C14H18N2Ni2O14 (P-1, #2) / r2SCAN+U+rVV10 shifted to the HSE06 gap / static refractive index n(0) 1.72 / electronic part of the relative permittivity (ε_el) 2.95 / real part of the complex refractive index at 589 nm 1.75 / long-wavelength refractive-index anisotropy 0.130 / optical birefringence at 589 nm 0.147 / Abbe number 28
double perovskite La2FeCrO6 (P2_1/c, #14) / r2SCAN+U shifted to the HSE06 gap / static refractive index n(0) 2.22 / electronic part of the relative permittivity (ε_el) 4.95 / real part of the complex refractive index at 589 nm 2.31 / long-wavelength refractive-index anisotropy 0.023 / optical birefringence at 589 nm 0.026 / Abbe number 18
KAgYCl5 (C2/c, #15) / r2SCAN+rVV10 shifted to the HSE06 gap / static refractive index n(0) 1.72 / electronic part of the relative permittivity (ε_el) 2.97 / real part of the complex refractive index at 589 nm 1.75 / long-wavelength refractive-index anisotropy 0.032 / optical birefringence at 589 nm 0.036 / Abbe number 36
C5H2S4 (P2_12_12_1, #19) / r2SCAN+rVV10 shifted to the HSE06 gap / static refractive index n(0) 2.19 / electronic part of the relative permittivity (ε_el) 4.80 / real part of the complex refractive index at 589 nm 2.39 / long-wavelength refractive-index anisotropy 0.776 / optical birefringence at 589 nm 1.053 / threshold energy for direct absorption of 1 per micrometer 2.82 eV
Li2AlO(BO3) (P21/c) / r2SCAN shifted to the HSE06 gap / static refractive index n(0) 1.55 / electronic part of the relative permittivity (ε_el) 2.41 / real part of the complex refractive index at 589 nm 1.56 / long-wavelength refractive-index anisotropy 0.053 / optical birefringence at 589 nm 0.054 / Abbe number 74
Cs2NaNbF6 (Fm-3m, #225) / r2SCAN shifted to the HSE06 gap / static refractive index n(0) 1.55 / electronic part of the relative permittivity (ε_el) 2.39 / real part of the complex refractive index at 589 nm 1.56 / threshold energy for direct absorption of 1 per micrometer 4.14 eV / theoretical absorption onset relative to the band gap 1.85 eV / threshold energy for direct absorption of 10 per micrometer 8.22 eV
beta-AgAlO2 / r2SCAN shifted to the HSE06 gap / static refractive index n(0) 1.89 / electronic part of the relative permittivity (ε_el) 3.56 / real part of the complex refractive index at 589 nm 1.94 / long-wavelength refractive-index anisotropy 0.010 / optical birefringence at 589 nm 0.016 / threshold energy for direct absorption of 1 per micrometer 2.89 eV
BaAgAuSiTe4 (C2, #5) / r2SCAN shifted to the HSE06 gap + spin-orbit coupling / static refractive index n(0) 3.23 / electronic part of the relative permittivity (ε_el) 10.4 / real part of the complex refractive index at 589 nm 3.61 / long-wavelength refractive-index anisotropy 0.277 / optical birefringence at 589 nm 0.460 / threshold energy for direct absorption of 1 per micrometer 0.42 eV
Ga4Sb3As (P-43m) / r2SCAN+rVV10 shifted to the HSE06 gap / static refractive index n(0) 3.67 / electronic part of the relative permittivity (ε_el) 13.5 / real part of the complex refractive index at 589 nm 4.77 / threshold energy for direct absorption of 1 per micrometer 0.78 eV / theoretical absorption onset relative to the band gap 0.31 eV / threshold energy for direct absorption of 10 per micrometer 1.97 eV; vs observed: GaAs0.25Sb0.75 (alloy): electronic permittivity 12.1 (film, 77 K, spectral thermal emittance)
Fr6BaF8 (Fm-3m, #225) / r2SCAN shifted to the HSE06 gap / static refractive index n(0) 1.52 / electronic part of the relative permittivity (ε_el) 2.31 / real part of the complex refractive index at 589 nm 1.53 / Abbe number 71 / threshold energy for direct absorption of 1 per micrometer 6.77 eV / theoretical absorption onset relative to the band gap 0.48 eV
PrAgOSe (P4/nmm, #129) / r2SCAN shifted to the HSE06 gap / static refractive index n(0) 2.56 / electronic part of the relative permittivity (ε_el) 6.58 / real part of the complex refractive index at 589 nm 2.84 / long-wavelength refractive-index anisotropy 0.010 / optical birefringence at 589 nm 0.103 / threshold energy for direct absorption of 1 per micrometer 2.12 eV
CsAuPSeS2 (C2/m, #12) / r2SCAN+rVV10 shifted to the HSE06 gap / static refractive index n(0) 2.30 / electronic part of the relative permittivity (ε_el) 5.27 / real part of the complex refractive index at 589 nm 2.43 / long-wavelength refractive-index anisotropy 0.122 / optical birefringence at 589 nm 0.132 / threshold energy for direct absorption of 1 per micrometer 2.84 eV
Cs4KH3F2 (Immm) / r2SCAN+rVV10 shifted to the HSE06 gap / static refractive index n(0) 1.65 / electronic part of the relative permittivity (ε_el) 2.71 / real part of the complex refractive index at 589 nm 1.68 / long-wavelength refractive-index anisotropy 0.007 / optical birefringence at 589 nm 0.007 / Abbe number 23
K2NaV3F12 (R-3) / r2SCAN+U shifted to the HSE06 gap / static refractive index n(0) 1.47 / electronic part of the relative permittivity (ε_el) 2.16 / real part of the complex refractive index at 589 nm 1.49 / long-wavelength refractive-index anisotropy 0.035 / optical birefringence at 589 nm 0.023 / Abbe number 21
Tl2Pb3US6 (C2/m, #12) / r2SCAN+rVV10 shifted to the HSE06 gap / static refractive index n(0) 2.86 / electronic part of the relative permittivity (ε_el) 8.16 / real part of the complex refractive index at 589 nm 3.13 / long-wavelength refractive-index anisotropy 0.033 / optical birefringence at 589 nm 0.040 / threshold energy for direct absorption of 1 per micrometer 2.44 eV
AgCoCl3 (C2/c) / r2SCAN+U+rVV10 shifted to the HSE06 gap / static refractive index n(0) 1.87 / electronic part of the relative permittivity (ε_el) 3.49 / real part of the complex refractive index at 589 nm 1.91 / long-wavelength refractive-index anisotropy 0.035 / optical birefringence at 589 nm 0.047 / Abbe number 24
AgBi3S5 (C2/m, #12) / r2SCAN shifted to the HSE06 gap / static refractive index n(0) 3.49 / electronic part of the relative permittivity (ε_el) 12.2 / real part of the complex refractive index at 589 nm 4.44 / long-wavelength refractive-index anisotropy 0.244 / optical birefringence at 589 nm 0.505 / threshold energy for direct absorption of 1 per micrometer 1.68 eV
Mg3FeO4 (Fmmm, #69) / r2SCAN+U shifted to the HSE06 gap / static refractive index n(0) 1.83 / electronic part of the relative permittivity (ε_el) 3.35 / real part of the complex refractive index at 589 nm 1.86 / long-wavelength refractive-index anisotropy 0.040 / optical birefringence at 589 nm 0.047 / Abbe number 39
Tl3PbIn3Br8 (R-3m, #166) / r2SCAN+rVV10 shifted to the HSE06 gap / static refractive index n(0) 2.22 / electronic part of the relative permittivity (ε_el) 4.95 / real part of the complex refractive index at 589 nm 2.42 / long-wavelength refractive-index anisotropy 0.000 / optical birefringence at 589 nm 0.004 / threshold energy for direct absorption of 1 per micrometer 2.39 eV
Rb2In2As2O (C2/m, #12) / r2SCAN+rVV10 shifted to the HSE06 gap / static refractive index n(0) 2.62 / electronic part of the relative permittivity (ε_el) 6.84 / real part of the complex refractive index at 589 nm 3.03 / long-wavelength refractive-index anisotropy 0.440 / optical birefringence at 589 nm 0.729 / threshold energy for direct absorption of 1 per micrometer 1.64 eV
AgPO4 (C2/c, #15) / r2SCAN shifted to the HSE06 gap / static refractive index n(0) 2.22 / electronic part of the relative permittivity (ε_el) 4.92 / real part of the complex refractive index at 589 nm 2.52 / long-wavelength refractive-index anisotropy 0.353 / optical birefringence at 589 nm 0.405 / threshold energy for direct absorption of 1 per micrometer 2.49 eV
CaAgSbTe3 (P21/m) / r2SCAN shifted to the HSE06 gap + spin-orbit coupling / static refractive index n(0) 3.87 / electronic part of the relative permittivity (ε_el) 15.0 / real part of the complex refractive index at 589 nm 4.98 / long-wavelength refractive-index anisotropy 0.272 / optical birefringence at 589 nm 0.893 / threshold energy for direct absorption of 1 per micrometer 1.14 eV
Cs2IBr (R-3m, #166) / r2SCAN+rVV10 shifted to the HSE06 gap / static refractive index n(0) 1.67 / electronic part of the relative permittivity (ε_el) 2.78 / real part of the complex refractive index at 589 nm 1.70 / long-wavelength refractive-index anisotropy 0.003 / optical birefringence at 589 nm 0.004 / Abbe number 31
Cs2KMn3F12 (C2/c, #15) / r2SCAN+U shifted to the HSE06 gap / static refractive index n(0) 1.54 / electronic part of the relative permittivity (ε_el) 2.37 / real part of the complex refractive index at 589 nm 1.57 / long-wavelength refractive-index anisotropy 0.037 / optical birefringence at 589 nm 0.031 / Abbe number 27